DFT results

AlBa$_{2}$Si (No. 160) by HISS → theoretical band gap 0.00 eV
Li2YO6I (R-3), at 8 GPa by M05 → theoretical band gap 6.37 eV